We ran r²SCAN+rVV10 on SiH2(NHtBu)2 adsorbed on hydroxylated hexagonal La2O3(0001), with 10.0 OH per nm² (coverage 0.83 per nm², intact) (remark: one of several forms of this termination; the surface is metastable, as it has a lower form; a bond of the surface opens) and found that its largest Si-N bond length change upon adsorption is 0.059 angstrom and its largest C-N bond length change upon adsorption is 0.013 angstrom.

When the aqueous cleavage of the Ge-Si bond of GeH2(SiH3)-SiH3 (a cluster model of SiGe) by OH⁻ with N(CH3)4⁺ (3 further explicit waters, etchant at 1 mol/L, its parts already together, direct path with no adduct) is calculated with ωB97M-V/SMD//B3LYP-D4 (remark: this method missed its lab check; no saddle was found, so a constrained structure stands in for it), the electronic energy of the first transition state relative to the separated reactants (Ge-O forms, Ge-Si breaks and H transfer) is 54.3 kJ/mol.

We ran DFT-HSE06 on a C interstitial defect in corundum (aluminium oxide) (charge +1, spin 1/2, about C1 symmetry, nucleus: C with 2 O at 1.37 to 1.45 Å and 1 Al at 1.86 Å, part of the defect and with the most spin) (remark: this charge is never the stable one) and found that its smallest-magnitude principal value of the ¹³C hyperfine tensor is 63.1 MHz, its ¹³C hyperfine tensor eigenvalue with the second-largest absolute value is 68.9 MHz, its principal ¹³C hyperfine coupling constant of largest magnitude is 328 MHz and its core contribution to A_iso(¹³C) is -97.8 MHz.

We ran B2GP-PLYP-D3(BJ)//ωB97X-D3(BJ) on the gas-phase dissociative ionization e⁻ + AsO2Cl → AsOCl + O⁺ + 2 e⁻ (remark: not checked against measurements) and found that its thermodynamic energy threshold E_thr at 0 K is 16.41 eV.